DFT results

At the r²SCAN+rVV10 level, the (114) facet of tetragonal PbSrTe2 in P4/mmm shows a surface energy γ of 0.5 J/m2.
At the r2SCAN meta-GGA level, the (21-30) surface of Li8GeO6 in P63cm shows a surface energy γ of 1.1 J/m2.
According to r2SCAN meta-GGA, the (0001) facet of trigonal Nb2Re in P-3m1 has a surface energy γ of 2.7 J/m2.
At the r²SCAN+U+rVV10 level, the (01-1) facet of triclinic HO5TiV in P-1 shows a surface energy γ of 0.8 J/m2.